[r²SCAN with semicore states] amorphous indium-zinc oxide (1:3 In:Zn), In atom (bonded to 5 O at 2.06 to 2.24 Å), non-defective cell, melt-quench realization 6 (remark: such values missed their lab check, which had only other elements; a learned potential made the glass): quadrupole coupling C_Q of ¹¹⁵In = -241 MHz
[PBEsol] α-cristobalite SiO2(101) slab bearing 4.9 single silanols (≡Si-OH) per square nanometer of surface, band of the O-H stretch of OH bonded to Si (one mode per cell) at the reacting site after the step Hf-O-H* + TiCl4 → Hf-O-TiCl3* + HCl (earlier: HfCl4 binds at O-H and loses Cl as HCl, then H2O replaces the grafted group's Cl with OH, releasing HCl (three times)), cell covering 1.6 square nanometres (remark: the product may have lower forms): mean length of the stretching bonds = 0.975 Å
[HSE06 on r²SCAN geometries] amorphous indium-gallium oxide (1:1 In:Ga), In atom (bonded to 6 O; 3.99 Å from the defect) at an O vacancy (charge +2; the missing O was bonded to 3 In and 1 Ga; nearest metals In at 2.1 Å, Ga at 2.2 Å, In at 2.3 Å, In at 2.6 Å and Ga at 3.4 Å) (remark: such values missed their lab check, which had only other elements; a learned potential made the glass): quadrupole coupling C_Q of ¹¹⁵In = 298 MHz
[r²SCAN with half a core hole] amorphous InGaZnO4 (cooled at 3 K/ps), O atom (neighbours Ga at 1.85 Å (which has 5 O), Zn at 2.15 Å (4 O), In at 2.23 Å (6 O), In at 2.25 Å (5 O); 2.44 Å from the defect) at an O vacancy (charge +2; the missing O was bonded to 2 In and 1 Ga; nearest metals Ga at 2.3 Å, In at 2.5 Å, Zn at 2.6 Å, In at 2.9 Å and Zn at 3.2 Å), 1 eV broadening, energy scale calibrated to ZnO's measured peak (remark: such values missed their lab check; a learned potential made the glass; includes a lasting rearrangement of the glass): onset of the O K-edge absorption (where the cross-section reaches 0.25 Mb) = 531.87 eV, centroid of the O K-edge absorption (over 528 to 548 eV) = 538.67 eV, peak energy of the O K-edge absorption (1st of 4 peaks) = 533.9 eV, peak energy of the O K-edge absorption (2nd of 4 peaks) = 537.8 eV, peak energy of the O K-edge absorption (3rd of 4 peaks) = 541.3 eV, peak energy of the O K-edge absorption (4th of 4 peaks) = 543.4 eV
[RPBE on r²SCAN geometries] HfC in Fm-3m, In migration by the vacancy mechanism, on C's site, paired with a vacancy of C (remark: not checked against measurements): solute-vacancy binding energy (positive if they attract) = 0.10 eV
[r²SCAN with HSE06 band edges] tetragonal perovskite TiBaO3, K atom occupying a Ti lattice site (remark: the perfect host is probably unstable at 0 K; a charge may not be stable; the host's gap is unsure; the carriers probably lie mostly on the host's atoms): transition level above valence band (+1/-3) = 0.88 eV, transition level below conduction band (+1/-3) = 2.43 eV
[DD-PBE0 on HSE06 geometries] indium phosphide, point defect Si_{P}, charge 0, spin 1/2, about Cs symmetry, nucleus: Si with 4 In at 2.55 to 2.65 Å, part of the defect and with the most spin (remark: sensitive to the k-mesh): net spin on the atom (in its Voronoi cell) = 0.220 electrons
[rev-vdW-DF2] CH2NH2* → CH2NH* + H* on Al/Cu-terminated θ-CuAl2(101) (remark: not checked against measurements): reaction energy (each species adsorbed separately) = -0.06 eV
[r²SCAN] Hf segregant at the Ti-terminated Rh(111)/TiN(111) coincidence interface, Γ = 1/1.00 atoms/nm², 16:13 interface supercell, twisted by 13.9°, TiN lattice strained -0.4% and -0.4% (remark: this method missed its lab check; an idealized interface, with no sites tried inside the TiN; the conductor would break within itself first): Rice-Wang change in the work of separation per solute atom (negative if embrittling) (solute on the Rh fracture surface) = -0.37 eV, change in the work of separation per area (solute on the Rh fracture surface) = -0.06 J/m²
[HSE06 ΔSCF on r²SCAN+rVV10 geometries] hydroxylated (-111) surface of monoclinic ZrO2 with 4.5 bridging OH groups per nm², Ru atom (bonded to 7 C) of intact adsorbed tricarbonyl(1,3-cyclohexadiene)ruthenium, coverage 0.75 × 10¹⁴ cm⁻² (remark: not checked against measurements; less sure for a transition metal in a compound): core-level Ru 3d5/2 binding-energy shift (relative to Ru bonded to 7 C in gaseous Ru(chd)(CO)3) = -0.45 eV
[rev-vdW-DF2] hydroxylated α-Al2O3(0001), with 15.3 bridging OH per nm², ordered monolayer of the aminosilane C16H34F3NSi (O-H* + R-SiMe2(NMe2) → O-SiMe2R* + HNMe2, R = 12,12,12-trifluorododecyl), 2.56 molecules per nm², 2 per cell: number of gauche bonds in the tails = 0 per cell, mean number of bonds to the surface = 1 per molecule, mean bond length from the molecule's Si to the surface's O = 1.68 Å
[DD-PBE0 + transition-state theory with r²SCAN prefactors] H interstitial in amorphous In-Sn-Zn-O (In:Sn:Zn = 1:1:1), 150-atom model no. 5 (remark: a learned potential made the glass; the activation energy is too high, to judge by measurements on In-Ga-Zn oxides): activation energy of the defect's diffusivity (charge +1, 100 to 400 °C) = 1.40 eV, log10 of the diffusivity's Arrhenius prefactor in cm²/s (charge +1, 100 to 400 °C) = -0.4
[r²SCAN] self-trapped holes (a peroxide at charge +2) in amorphous In-Zn oxide (In:Zn = 5:1), on atoms within a few Å of an O site at the top of the valence band, originally bonded to In at 2.16 Å, In at 2.16 Å, In at 2.25 Å, In at 2.49 Å (remark: a learned potential made the glass; not checked against measurements, and a related check on crystals missed; a single hole may be bound too weakly; one site in one model; the holes would rather be in the valence band): transition level below conduction band (+1/0) = 1.07 eV, transition level above valence band (+1/0) = -0.03 eV
[r²SCAN+rVV10] tungsten diselenide in P63/mmc, #194, 2H polytype, pure shear stress on the (10-10) plane in the [-12-10] direction: shear modulus (at small strain) = 80 GPa
[r²SCAN on r²SCAN+rVV10 geometries] clean m-HfO2(-111), Al atom (bonded to O and 2 C, and to O of the surface) of intact adsorbed AlMe2(OiPr), coverage 0.76 × 10¹⁴ cm⁻²: Bader charge of Al (ground state) = 2.38 e, Bader charge of Al (with the core hole, counting its charge) = 2.60 e, adsorbate's gain of Bader electrons with the core hole (which overstates the charge transfer) = 0.22
[r²SCAN] gallium nitride, point defect Au_{i}, defect charge of +1: Bader charge of Ga (one atom 1.2 Å from the defect's centre) = 1.49 e, Bader charge of N (mean over 2 atoms 2.2 Å from the defect's centre, the lower in value of 2 sorts there) = -1.58 e, Bader charge of N (one atom 2.2 Å from the defect's centre, the higher in value of 2 sorts there) = -1.44 e, Bader charge of N (one atom 2.7 Å from the defect's centre) = -1.44 e, Bader charge of N (one atom 3.0 Å from the defect's centre) = -1.66 e, Bader charge of Ga (one atom 3.1 Å from the defect's centre) = 1.62 e
[a mean-field microkinetic model on optB88-vdW//rev-vdW-DF2 (worse than guessing on published processes)] thermal ALD of Ti5Si3 on Si/Ti-terminated Ti5Si3(0001) from TiCpCl3, then SiCl4, then H2, doses: 10 Pa for 2 s then 100 Pa for 10 s then 100 Pa for 10 s, with 5 s purges (remark: this model missed its lab check; the model has no sink for the precursor's carbon, so any that stays limits growth; some by-products' volatility is assumed; no growth of Ti5Si3, with solid TiCl3 favoured; that may be false, as this functional puts deposition too far uphill): net Si growth per cycle (100 °C) = 0.00 atoms/nm², net Ti growth per cycle (100 °C) = 0.00 atoms/nm²
[DD-r²SCAN] hafnium silicate in I41/amd, #141, point defect Sc_{Hf}, lowest-energy configuration for each charge state (remark: not checked against measurements): lowest principal value of the elastic dipole (positive if it expands the crystal) (charge -1, Fermi level at the valence band top) = 1.6 eV, middle principal value of the elastic dipole (positive if it expands the crystal) (charge -1, Fermi level at the valence band top) = 1.6 eV, highest principal value of the elastic dipole (positive if it expands the crystal) (charge -1, Fermi level at the valence band top) = 3.3 eV
[r²SCAN] beta-Ga2O3 in C2/m, Na on Ga's site, on the Ga site with 6 O neighbours at a mean 2.00 Å, net spin 2 μB at charge +2 and 1 μB at charge +1 (remark: one charge would lose its carrier to a band; the host also self-traps holes; from an extrapolated curve; such barriers missed their lab check, and real ones can be far lower): Marcus capture barrier (hole capture at charge +1) = 0.23 eV
[DD-PBE0 on r²SCAN geometries] atomic Mg incorporated interstitially in a-C:H ([H] = 36 at.%), defect charge 0, energetically preferred site of each cell, arithmetic mean over cells (remark: not checked against measurements; the glass is a bond-switching model; the glass settled further in some cells): solution energy (against a free Mg atom) = -0.15 eV
[rev-vdW-DF2] the reaction Ta(CH3)3Cl2* + Al* → Ta(CH3)3Cl* + AlCl* on Al-terminated Al3Ta(110) precovered with 17.2 Al per nm², 1.4 nm² cell (remark: this method missed its lab check on clean surfaces' barriers; a lower path, on which other bonds change too, may exist; the clean surface's value is doubtful; it binds differently on the clean surface): energy of the transition state less that on the clean surface, both relative to the gas = 0.67 eV
[HISS] V_O near the m-ZrO2(001)/a-SiO2 interface, 4.6 Å into the amorphous SiO2 from interface 2, at a site bonded to 2 Si, Fermi level at the VBM of monoclinic ZrO2, against O2 molecules (remark: one site in one model; not converged with the cell's size; not checked against measurements): formation energy (charge +2) = 0.34 eV
[HSE06] paired Nb_W and C_S substitutionals at adjacent sites in free-standing monolayer 2H-WS2 (remark: such sites, shapes and spins missed their lab check): Bader charge of the Nb atom (charge -1) = 1.72 e, distance from the C atom to its nearest neighbour, W (charge -1) = 2.01 Å, Bader charge of the C atom (charge -1) = -1.05 e, net spin moment (charge -2) = 1 μB, distance from the Nb atom to its nearest neighbour, C (charge -2) = 2.09 Å, Bader charge of the Nb atom (charge -2) = 1.72 e
[HSE06] O_i near the a-La2O3/a-SiO2 interface, in a-La2O3, 4.4 Å from interface 1, bonded to 2 La + 1 Si for q = +2 and 2 La + 1 Si for q = -2 (remark: one site in one model; a metastable level; includes a wider rearrangement of the stack; the defect moves or rebonds away from this site; not converged with the cell's size; its depth differs with its charge; this method missed its lab check; includes rebonding): mass-weighted displacement ΔQ between the charge states (+2/+1) = 11.2 amu^½ Å
[ωB97M-V/SMD//B3LYP-D4] the aqueous cleavage of the Ge-Si bond of GeH2(SiH3)-SiH3 (a cluster model of SiGe) by HF, 4 further explicit waters, etchant at 1 mol/L, direct path with no adduct (remark: this method missed its lab check): electronic energy of the reactant complex relative to the separated reactants = -21.7 kJ/mol, electronic energy of the transition state relative to the separated reactants (Ge-F forms, Ge-Si breaks and 4 H transfers) = 130.8 kJ/mol, electronic energy of the product complex relative to the separated reactants = -29.3 kJ/mol
[PBEsol] CaNiIn4 in Cmcm (remark: not checked against measurements): product ρλ of resistivity and mean free path (constant mean free path, along a) = 12.0 ×10⁻¹⁶ Ω m², product ρλ of resistivity and mean free path (constant mean free path, along b) = 20.8 ×10⁻¹⁶ Ω m², product ρλ of resistivity and mean free path (constant mean free path, along c) = 16.2 ×10⁻¹⁶ Ω m², product ρλ of resistivity and mean free path (constant mean free path, averaged over directions) = 15.6 ×10⁻¹⁶ Ω m²
[HSE06] MgO in Fm-3m, Li on Mg's site next to N on O's site, in its lowest form at each charge (remark: not checked against measurements): transition level above valence band (+3/0) = 1.25 eV
[HSE06] V_O in a-In-Sn-Zn-O (In:Sn:Zn = 4:1:1), site-averaged, EF at the CBM, relative to ½O2 (remark: a learned potential made the glass; not checked against measurements): formation energy (charge +2) = 1.83 eV
[HSE06 ΔSCF] orthorhombic Hf0.5Zr0.5O2(100) slab supported on non-crystalline SiO2, Zr atom (bonded to 6 O at 1.97 to 2.48 Å; 2.2 Å from the defect's centre; 1.5 Å into the orthorhombic Hf0.5Zr0.5O2 from the interface) at an O vacancy with added 2 H (charge +4; 0.7 Å into the amorphous SiO2 from the interface) in a stack (remark: atoms' shifts narrowly missed their lab check; one small model of the interface; the alloy is an ordered stand-in; the passivant doesn't stay bonded at the defect): core-level Zr 3d binding-energy shift (relative to the mean line inside the orthorhombic Hf0.5Zr0.5O2 without the defect) = 1.58 eV
[HSE06] Si2ON2 in Cmc21, B on O's site (remark: a further charge may be stable): lowest stable charge = -3 e
[RPBE on rescaled rev-vdW-DF2 geometries] Si-terminated NiSi2(111) surface with one Si atom at 1.4 Å depth replaced by Sc (remark: the same calculation in rev-vdW-DF2 missed its lab check on pure metals): substitution energy (Sc taken from solid Sc, Si returned to solid Si) = 0.19 eV, segregation energy (from the like site 4.6 Å deep, negative if this site is favored) = 0.69 eV
[RPBE//r²SCAN+rVV10] initially unpassivated GaAs(110) with oxygen adsorbed to an areal density of 26.6 atoms/nm², removal of one surface atom as Ga(g), simulation cell with a 1.35 nm² cross-section parallel to the surface (remark: not checked against measurements; a rebuilt layer, which a real surface needn't reach; an upper bound): removal energy (at the easiest site found, with any ligands taken from the surface) = 5.98 eV